DFT results

CuFeAg2P2O8 (P-4) (ε_[001] = -1.5%, uniaxial) was studied in SevenNet-0 (machine-learned potential) (remark: doubtful: it relaxed to a cell whose proportions differ from the given one's by over 8%), where its strain energy Es equals 0.063 meV per atom and its uniaxial stress (tension positive) equals -0.097 GPa.